Calculated properties

crystal; functional; result
TaSb2 (001) (C2/m) grown on MoN (10-10) (P6_3mc); r2SCAN+rVV10; "work of separation per unit area 3.20 J m⁻²; closest atomic contact across the interface 2.01 Å; contact potential difference (CPD) -0.53 eV"
ZrMo2–Ge (111) interface; DFT-r2SCAN; interfacial energy 0.04 J m⁻²